First-principles data

Zr2N2S in P-3m1, +1.2% biaxial strain in the (11-20) plane by PET-OMat-S+D3(BJ) (machine-learned potential) -> energy relative to the unstrained cell 3.471 meV/atom, mean in-plane stress, positive in tension 3.192 GPa
ordered PbSe$_{0.75}$Te$_{0.25}$ in C2/m, no. 12, +0.75% (100) biaxial strain by GFN1-xTB (tight binding) -> energy relative to the unstrained cell 0.790 meV/atom, mean in-plane stress, positive in tension 0.621 GPa